DFT results

Compound, Functional, Remark, per-path rate constant for hopping along the foot of the step at 25 °C [s⁻¹], per-path rate constant for hopping along the foot of the step at 100 °C [s⁻¹], per-path rate constant for hopping along the foot of the step at 250 °C [s⁻¹], per-path rate constant for hopping along the foot of the step at 400 °C [s⁻¹]
a single Ir adatom at an A step (with a square microfacet) of Rh(111), transition-state theory on RPBE with PBEsol's prefactor, "the same calculation in r2SCAN+rVV10 missed its lab check on barriers; the adatom is metastable, as it's lower once it enters or rearranges the surface", 0.016, 12, 24000, 1.6e+06
"Ru(0001) B step with a triangular microfacet, Sn at every third edge position and a single Ru adatom at it", transition-state theory on RPBE with PBEsol's prefactor, the same calculation in r2SCAN+rVV10 missed its lab check on barriers; functionals disagree on its spin; the added element's arrangement is assumed, 2.9e-05, 0.078, 620, 90000
single Cu adatom at an A-type step on Cu(111) with Zn in every other edge site, transition-state theory on PBEsol with r2SCAN+rVV10's prefactor, the same calculation in r2SCAN+rVV10 missed its lab check on barriers; the added element's arrangement is assumed, 2.9e+06, 5e+07, 1.3e+09, 7.5e+09
Pt adatom at a close-packed Mo(110) step, transition-state theory on RPBE with r2SCAN+rVV10's prefactor, the same calculation in r2SCAN+rVV10 missed its lab check on barriers, 500000, 1e+07, 3.2e+08, 2.1e+09